DFT results

Q: What does PBE give for InGaSbAs3 (P3m1) (on the lattice of InGaAlAs3)?
A: The density of states within about 0.2 eV of the Fermi energy is 0.479 states/eV per atom.

Task: estimate the PBE result for rock-salt YAs (Fm-3m).
Answer: theoretical density 5.500 g/cc, nearest-neighbor distance averaged over all atoms 2.913 angstrom, a 5.827 angstrom and mean Y-site bond distance (CN = 6) 2.913 angstrom
Experimentally, it has a density of 5.59 g/cm³ (cubic) and a = 5.796 Å (NaCl structure).

Q: What does PBEsol give for 2H-aluminium nitride (ε_[0001] = -1.2%, uniaxial)?
A: The avg. transverse strain εT is 0.260 %.

Q: What does PET-MAD-S 1.6 (machine-learned potential) give for T1-phase sodium metaniobate (under biaxial strain of -1.5% in the (001) plane)?
A: The energy relative to the unstrained structure is 5.021 meV atom⁻¹ and the average of the two in-plane principal stresses (tension taken as positive) is -4.521 GPa.

Task: estimate the revPBE result for GeC4Si3 (P3m1, No. 156) (pressurized to 20 GPa).
Answer: directionally averaged hole effective mass (harmonic mean) 0.656 m_e

Task: estimate the PBE result for Ge3Hf3N8 (Pm, No. 6).
Answer: formation energy -0.79 eV atom⁻¹

Q: What does LDA give for zinc-blende iron mononitride (pressurized to 12 GPa) (remark: doubtful)?
A: The calculated bandgap energy is 0.00 eV.

Task: estimate the PW91 result for InGaO3 (R3c).
Answer: directionally averaged hole effective mass (harmonic mean) 1.552 m_e

Task: estimate the LDA result for Mg (elemental magnesium) (Im-3m, No. 229).
Answer: density of states within about 0.2 eV of the Fermi energy 0.406 states/eV per atom, mean carrier speed at the Fermi energy 11.79 10⁵ m/s, elastic stiffness coefficient c11 41.18 GPa, elastic stiffness coefficient c12 41.26 GPa and elastic stiffness coefficient c44 41.48 GPa

Task: estimate the PET-OMat-S+D3(BJ) (machine-learned potential) result for the aluminum gallium nitride AlGa2N3 (Cmc21, No. 36) (ε_[010] = +1.2%, uniaxial).
Answer: energy relative to the unstrained structure 1.510 meV atom⁻¹ and axial stress under uniaxial loading (tensile positive) 3.611 GPa

Q: What does PW91 give for Li2TaNbO6 (R-3)?
A: The calculated bandgap energy is 2.88 eV.

Q: What does PBEsol give for an ultrathin sheet of PdTe2 (palladium ditelluride) (both in-plane lattice constants changed by +1%)?
A: The conduction band minimum below the vacuum level is 3.95 eV.